Simulation summary

| compound | case | functional | calculated smallest direct gap [eV] |
|---|---|---|---|
| MoS₂ | nanosheet, +3.6% biaxial strain in its plane | GLLB-SC | 1.633 |